{"compound": "Cd5Fe18O32", "space_group": "R3m", "method": "r2SCAN+U", "bulk elastic modulus [GPa]": 166}
{"compound": "orthorhombic Al2ZrO5", "space_group": "Pmmn", "method": "r2SCAN meta-GGA", "calculated Eg [eV]": 4.10}